When CsCd2 (space group Imma) is calculated with HSEsol+SOC, the computed band gap is 0.00 eV.

When tetragonal Mo₅IrAl₂ (space group P4̄m2) is calculated with HISS, the computed band gap is 0.00 eV.

We ran HSE06 hybrid DFT on orthorhombic ordered CdS₀.₇₅Te₀.₂₅ (space group Pmn2₁) and found that its computed band gap is 1.91 eV.

We ran HSE12 on tetragonal LaScRu (space group P4/nmm) and found that its computed band gap is 0.00 eV.

We ran HSE06 hybrid DFT on tetragonal InGa₂AlP₄ (space group I4̄) and found that its computed band gap is 2.35 eV.

When tetragonal Cs₂ZrBr₅I (space group I4mm) (ε_biax = +0.8% in the (100) plane) is calculated with DD-RSH-CAM, the computed band gap is 4.75 eV.

We ran B3LYP on tetragonal KTlH₂Br₄ (space group I422) and found that its computed band gap is 4.86 eV.

When trigonal Sc₃Te₂Se (space group P3̄m1) (uniaxially strained by -4.5% along [0001], zero transverse strain) is calculated with HSE06 hybrid DFT, the computed band gap is 0.00 eV.

When tetragonal BaMg₃La₂ (space group P4/mmm) (-1.5% axial strain in the [110] direction) is calculated with r2SCAN meta-GGA, the computed band gap is 0.00 eV.

When LaAgF4 (space group P4/mmm) is calculated with DFT (PBEsol), the computed band gap is 2.68 eV.

We ran HSE06 hybrid DFT on cubic LiZrPtGa (space group F4̄3m) (ε_biax = +4.5% in the (001) plane) and found that its computed band gap is 1.56 eV.

We ran AM05 on tetragonal Ca₃W₂P₆ (space group I4/mmm) and found that its computed band gap is 0.00 eV.